ordered BeGeAs1.5P0.5 [C2] | r2SCAN with spin–orbit coupling (remark: The undoped crystal's own electrons and holes change the coefficient by 10 μV/K or more up to 10¹⁸ per cm³ at 900 K, and the second set's often at heavier doping and lower temperature too. Those values hang on the gap, and on giving electrons and holes the same relaxation time. r2SCAN usually makes a gap too narrow. HSE06 gives these bands a gap of 1.24 eV) | intrinsic carrier density at 600 K: 7.7e+15 cm^-3 | intrinsic carrier density at 900 K: 2.8e+17 cm^-3
VBa2N3 [Cmce] | r2SCAN with spin–orbit coupling | intrinsic carrier density at 900 K: 3.9e+15 cm^-3
InGa3N4 [P3m1] | r2SCAN with spin–orbit coupling (remark: The undoped crystal's own electrons and holes change the coefficient by 10 μV/K or more up to 10¹⁸ per cm³ at 900 K, and the second set's often at heavier doping and lower temperature too. Those values hang on the gap, and on giving electrons and holes the same relaxation time. r2SCAN usually makes a gap too narrow. HSE06 gives these bands a gap of 1.85 eV) | intrinsic carrier density at 600 K: 1.2e+15 cm^-3 | intrinsic carrier density at 900 K: 6.7e+16 cm^-3
ZrSrN2 [R-3m] | r2SCAN with spin–orbit coupling (remark: The undoped crystal's own electrons and holes change the coefficient by 10 μV/K or more up to 10¹⁸ per cm³ at 600 K and up to 10¹⁹ at 900 K, and the second set's often at heavier doping and lower temperature too. Those values, of which some even have their sign reversed, hang on the gap, and on giving electrons and holes the same relaxation time. r2SCAN usually makes a gap too narrow. HSE06 gives these bands a gap of 1.15 eV) | intrinsic carrier density at 300 K: 1.1e+14 cm^-3 | intrinsic carrier density at 600 K: 1.4e+17 cm^-3 | intrinsic carrier density at 900 K: 2.2e+18 cm^-3